HSE06 hybrid DFT predicts that an O atom (bonded to 2 Si at 1.63 to 1.64 Å with an angle of 134°; 2.7 Å into the amorphous SiO2 from the SiO2/HfO2 interface nearest the channel's upper face) in a stack of HfO₂/SiO₂/Si(001) structure with nitridation of the SiO₂ layer (remark: one small model of the interface) has an IAO-derived net atomic charge q(O) in the ground state of -0.90 e.

PBE0-D3(BJ)//ωB97X-D3(BJ) gives gaseous TiMeCl2 (name: dichloro(methyl)titanium) (remark: not checked against measurements) a vertical IP of 8.63 eV, an adiabatic IE of 8.25 eV, a vertical electron affinity of 1.16 eV, an adiabatic electron affinity (EA_a) of 1.51 eV and a VDE (anion) of 1.94 eV.